Task: estimate the r2SCAN meta-GGA result for Zr replacing Ga (Zr_Ga) in wolframite-type GaTaO₄ (P2/c) (1/4 substitution).
Answer: ΔE_sub -2.78 eV

Task: estimate the r2SCAN+rVV10 result for a neutral Cr vacancy in HgCrF6 (R-3) (32-atom cell, from the pure elements).
Answer: defect formation enthalpy ΔHf 14.35 eV

Q: What does SOGGA give for Ni₂Pt₂TiSi₃ (P2) (remark: doubtful: it includes the strain energy of another functional's geometry)?
A: The formation energy from the elements is -0.61 eV/atom.

Task: estimate the DFT (PBEsol) result for the (10-10) surface of Nb4V2Mo3 (P-3m1) (7.8 Å film).
Answer: surface energy σ 2.96 J m-2